crystal	symmetry	system	expt.	theory	remark	work function [eV]
orthorhombic SrAg$_{2}$InGa intermetallic	Imm2, No. 44	(010) facet, 8.9 Å film	-	r2SCAN+SOC	-	3.47
tetragonal SrNi$_{2}$Si$_{2}$N	I4/mmm, No. 139	(100) facet, 3.8 Å film	-	vdW-DF2	-	3.98
TaW5Mo4	P4/mmm	(110) surface, 6.7 Å film	-	rev-vdW-DF2	-	5.08
Hf$_{2}$Ni$_{2}$Ga intermetallic	-	(101)-cut slab, about 12 Å thick (on the ordered crystal's own axes)	-	HSE06 hybrid DFT	-	3.53
monoclinic ordered InAs$_{0.25}$Sb$_{0.75}$	C2/m, No. 12	(010) facet, 8.3 Å film	-	DFT-LDA	-	4.80
tetragonal ScZrZn$_{2}$ intermetallic	P4/mmm, No. 123	(110) facet, 11.5 Å film	-	DFT (PBEsol)	-	3.94
cubic YScPd$_{2}$ intermetallic	Fm$\bar{3}$m, No. 225	(110) facet, 9.5 Å film	-	HSE06 hybrid DFT	-	3.19
cubic magnesium rhodium antimonide (MgRhSb)	F$\bar{4}$3m, No. 216	(110) facet, 10.9 Å film	-	r2SCAN meta-GGA	-	4.21
tetragonal Ag$_{4}$Zn$_{5}$Al intermetallic	P4/mmm, No. 123	(110) facet, 7.9 Å film	-	r2SCAN+SOC	-	4.34
monoclinic barium platinum antimonide (BaPt$_{2}$Sb$_{2}$)	C2/m, No. 12	(110) facet, 19.1 Å film	-	r2SCAN meta-GGA	-	3.80
orthorhombic LaAuGaAl$_{2}$ intermetallic	Imm2, No. 44	(100) facet, 8.6 Å film	-	r2SCAN meta-GGA	-	4.04
tetragonal TiTaMoAl intermetallic	P4mm, No. 99	(110) facet, 4.6 Å film	-	GAM	-	4.76
orthorhombic ytterbium platinum germanide (YbPtGe)	Pnma, No. 62	(001) facet, 14.9 Å film	-	HSE06 hybrid DFT	-	2.91
monoclinic calcium palladium germanide (Ca$_{2}$Pd$_{2}$Ge)	C2/c, No. 15	(100) facet, 9.4 Å film	-	DFT (PBEsol)	-	3.03
SrNi$_{2}$Ga$_{2}$ intermetallic	-	(001)-cut slab, about 9 Å thick (on the ordered crystal's own axes), with Rh for the outermost Ni	-	SG4	-	3.45
CeIrSb	Pnma	(010) surface, 4.5 Å film	-	r2SCAN meta-GGA	-	2.89
orthorhombic yttrium copper selenide (Y$_{2}$CuSe)	Cmcm, No. 63	(100) facet, 15.4 Å film	-	DFT-LDA	-	3.16
hexagonal LaPtPdIn intermetallic	P6$_{3}$mc, No. 186	(10$\bar{1}$0) facet, 12.0 Å film	-	r2SCAN+SOC	-	3.36
MnFe2Ni	P3m1	(11-20) surface, 3.7 Å film	-	DFT-LDA	doubtful: the cells may differ in a second way, such as a distortion that only some of them made, so their differences needn't come from the stated change	3.93
orthorhombic Au$_{4}$Ag$_{3}$ intermetallic	Immm, No. 71	(110) facet, 11.7 Å film	-	r2SCAN meta-GGA	-	4.81
trigonal indium tin telluride (InSn$_{2}$Te$_{3}$)	P$\bar{3}$m1, No. 164	(11$\bar{2}$0) facet, 6.6 Å film	-	MS1	-	4.40
YSi2	P6/mmm	(10-11) surface, 13.1 Å film	YSi2 (phase not stated): work function 3 eV	MS-PBEl	-	3.90
tetragonal PtCu$_{4}$ intermetallic	I4/m, No. 87	(001) facet, 7.4 Å film	-	SOGGA	doubtful: the k-mesh, or the interpolation on it, may be too coarse	4.83
rhombohedral tantalum telluride (TaTe$_{2}$)	R3m, No. 160	two-dimensional (2D) nanosheet, 1 layer	-	rVV10	-	5.02